{"compound": "Al4As3Sb", "space_group": "R3m", "system": "P = 2 GPa", "method": "PBE", "electron effective mass [m_e]": 0.33}
{"compound": "lithium manganese(III) oxide (LiMnO2)", "space_group": "Pmmn", "system": "biaxially strained by +1% in the (010) plane", "method": "r²SCAN", "calculated band gap [eV]": 1.31}